Within r²SCAN, Ni2ThB2C (space group No. 139) is found to have an electric field gradient V_zz at C of -1.37 ×10²¹ V/m² and a η of the EFG at C of 0.00.
Within r2SCAN+U, BiFe(BO3)2 (space group R-3) is found to have a magnitude of the Fe spin magnetic moment with spin-orbit coupling of 4.07 μB.
Within r²SCAN, RhNi2W (space group No. 62) is found to have an Im ε_inter at ħω = 0.5 eV of 53, an Im ε_inter at ħω = 0.75 eV of 55, an Im ε_inter at ħω = 1 eV of 50, an Im ε_inter at ħω = 1.25 eV of 42, an Im ε_inter at ħω = 1.5 eV of 34 and an Im ε_inter at ħω = 2 eV of 38.
Cu5Bi2B4O14 (space group No. 2) was studied in r²SCAN, where its Bi 6s electron count per atom (filled states) equals 1.7, its mean energy of the filled bismuth 6s states measured from the valence band edge equals -9.10 eV, its Bi 6p electron count per atom (filled states) equals 1.4, its mean energy of the filled bismuth 6p states measured from the valence band edge equals -4.09 eV, its Cu 3d electron count per atom (filled states) equals 9.2 and its mean energy of the filled copper 3d states measured from the valence band edge equals -2.12 eV.
HgPb4F10 (space group No. 166) was studied in r²SCAN, where its electron effective mass m_n* (density of states) equals 1.9 m₀, its conduction band effective density of states N_c at 300 K equals 6.6e+19 cm⁻³, its energy offset of the second conduction band from the first equals 2.59 eV, its effective mass (holes) equals 6.7 m₀, its hole DOS mass m_dh equals 19 m₀ and its effective density of states at the valence band edge at 300 K equals 2.1e+21 cm⁻³.
Within HSE06, Zr6CBr12 (space group No. 148) is found to have a calculated bandgap of 0.83 eV.
Within HSE06, PtSrBr4 (space group No. 119) is found to have a calculated E_g^dir of 2.69 eV, a calculated band gap including spin-orbit coupling of 2.49 eV and a calculated direct band gap with SOC of 2.59 eV.
Within r2SCAN+rVV10, antimony-121 Mössbauer spectra of Fr5Sb2Br12 (space group No. 12) is found to have a chemical isomer shift of antimony with respect to InSb of -7.26 mm/s, an eQV_zz(Sb) of 0.50 mm/s, an electric field gradient V_zz at Sb of -1.14 ×10²¹ V/m² and a η of the EFG at Sb of 0.15.